First-principles data

At the r²SCAN level, Ta3Mn [P4/mmm] shows a real part of the dielectric function at 633 nm of 0.03 and a dielectric loss factor ε″ at 633 nm wavelength of 24.
At the r²SCAN level, Y2W2Si2C [C2/m] shows a 4d-projected local density of states at the Fermi level per eV per yttrium atom of 0.27, a 5d-projected local density of states at the Fermi level per eV per tungsten atom of 0.46, a 3p-projected local density of states at the Fermi level per eV per silicon atom of 0.070 and a 2p-projected local density of states at the Fermi level per eV per carbon atom of 0.049.